Computed values

MACE-MPA-0 (machine-learned potential) run on ZrTiSi₂ (Cmmm, No. 65) finished: volume = 16 Å³/atom
WC run on BaTiTe₃ (P6₃/mmc, No. 194) finished: volume = 31 Å³/atom